Computed values

* single oxygen vacancy co-decorated with H and F near the amorphous Al₂O₃/amorphous InGaZnO₄ heterointerface, 0.6 Å from interface 1 on the amorphous Al₂O₃ side: r2SCAN meta-GGA (remark: one site in one model; shallow levels aren't counted) stable charge state across the a-InGaZnO₄ band gap 2 e
* near-interfacial O vacancy with incorporated hydrogen and fluorine in the all-amorphous SiO₂/InGaZnO₄ heterostructure (model no. 2), 0.5 Å from interface 1 on the amorphous InGaZnO₄ side: r2SCAN meta-GGA (remark: one site in one model; shallow levels aren't counted; includes a wider rearrangement of the stack) stable charge state across the a-InGaZnO₄ band gap 2 e
* O vacancy with Mg in place of Hf beside it near the interface of amorphous HfO2 on amorphous InGaZnO4, 0.0 Å from interface 1 on the amorphous HfO₂ side: TASK (remark: one site in one model; shallow levels aren't counted; includes a wider rearrangement of the stack) stable charge state across the a-InGaZnO₄ band gap 0.00 e